Calculated properties

We ran hybrid DFT (HSE06) on LaY2Sc3O9 [Cm] and found that its enthalpy of formation is -3.6 eV/atom.
We ran mBEEF on monoclinic Hf1 N4 Ti1 Zr2 [C2, no. 5] (remark: doubtful: it includes the strain energy of another functional's geometry) and found that its enthalpy of formation is -1.8 eV/atom.
We ran SCAN+rVV10 on tetragonal Ga4 Ge3 Sr1 [P4/mmm, no. 123] (remark: doubtful: it includes the strain energy of another functional's geometry) and found that its enthalpy of formation is -0.1 eV/atom.
When monoclinic C2H6Zn [P21/c, no. 14] is calculated with DFT (LDA) (remark: doubtful: it includes the strain energy of another functional's geometry), the enthalpy of formation is -0.1 eV/atom.